Calculated properties

According to r²SCAN on HSE06 geometries, Hg on C's site in C in Fd-3m (charge 0, spin 1, about C2v symmetry, nucleus: C with 4 C at 1.51 to 1.55 Å, 4.61 Å from the atom with the most spin, mean of 4 alike) has a Voronoi spin population of the atom of 0.018 electrons.
According to RPBE, trimolybdenum silicide in Pm-3n (Cr3Si-type structure, in tension along [110], other stresses relaxed) (remark: not checked against measurements; in r2SCAN an instability sets in before the peak) has a critical engineering strain εc at peak tensile stress of 25 %.
At the PBEsol on HSE06 geometries level, the In_{Hf}–H_{i} pair in monoclinic hafnia (charge +1, spin 1/2, about C1 symmetry, nucleus: O with 2 Hf at 2.07 to 2.11 Å and 1 O at 2.32 Å, with the most spin) shows a ¹⁷O isotropic hyperfine coupling constant of -27.7 MHz, an anisotropic ¹⁷O hyperfine coupling constant b (A∥ = a + 2b) of -73.0 MHz, a ¹⁷O NQCC of -8.40 MHz and a Voronoi spin population of the atom of 0.481 electrons.
According to r2SCAN, vacancy-mediated iron diffusion in dititanium nitride in P4_2/mnm (on Ti's site, paired with a vacancy of Ti) (remark: not checked against measurements) has an Eb(solute–vacancy), with Eb > 0 for attraction of 0.37 eV.
At the optB88-vdW//rev-vdW-DF2 level, Si3H8 adsorbed on Si-terminated C54-TiSi2(111) precovered with 15.4 F per nm² (1.36 nm² cell) (remark: the same calculation in rev-vdW-DF2 missed its lab check on clean surfaces; the surface itself rearranges; the layer rearranges into a lower form than its reference; an adsorbed state may be short-lived; it may split as it lands; the layer has a lower arrangement that the search missed; may include a further rebuilding of the surface) shows an energy of adsorption (negative = exothermic) of -0.47 eV.
At the LDA level, tetragonal (P42/nmc) ZrO2:N,F with anion-site concentrations of 3.12% N and 3.12% F (stress-free, Zr32O60N2F2 cell) (remark: the same calculation in r2SCAN+rVV10 missed its lab check) shows a relative energy (polar Pca2_1 phase = 0) of 17.2 meV per formula unit.
According to DD-r²SCAN, Ca on Y's site next to a vacancy of O in cubic Y2O3 in Ia-3 (in its lowest form at each charge) (remark: the supercell may bias an open shell's anisotropy; not checked against measurements) has a lowest principal elastic dipole moment at charge 0 (positive sign: defect expands the lattice) of 1.9 eV, a P2 (q = 0), elastic dipole tensor eigenvalue with P1 ≤ P2 ≤ P3 (positive for expansion) of 2.3 eV and a largest principal value of the elastic dipole tensor in charge state 0 (positive for lattice expansion) of 2.8 eV.
According to LAK on r²SCAN geometries, an O atom (bonded to 1 In and 3 Zn at 1.98 to 2.16 Å) in amorphous 1:1:4 indium-gallium-zinc oxide (defect-free, quenched sample 6) (remark: such values missed their lab check; a learned potential made the glass) has a C_Q(¹⁷O) of -1.86 MHz.